- Rb2SrCdSb2 (rubidium strontium cadmium antimonide) in P-4m2: MS2 conduction-band effective mass 0.12 m₀
- LiNaTa2S6 (lithium sodium tantalum sulfide) in Amm2: DFT-r2SCAN conduction-band effective mass 0.83 m₀
- Rb8SeSTe2 in P2/m: DFT-r2SCAN conduction-band effective mass 0.33 m₀
- α-AgGaO2 in R-3m, +0.8% uniaxial strain along [0001]: LAK conduction-band effective mass 0.33 m₀
- Pb2Sn2HgS5 (lead tin mercury sulfide) in Cm, +1.5% (001) biaxial strain: SCAN+rVV10 conduction-band effective mass 0.32 m₀
- RbKH2S2O6 in P1, under uniaxial strain of -3% in the [001] direction: DFT-PBEsol conduction-band effective mass 1.30 m₀
- Al4NP2As in P3m1: mBEEF conduction-band effective mass 0.20 m₀
- Br in Cmce, 1 GPa: DFT (LDA) conduction-band effective mass 0.77 m₀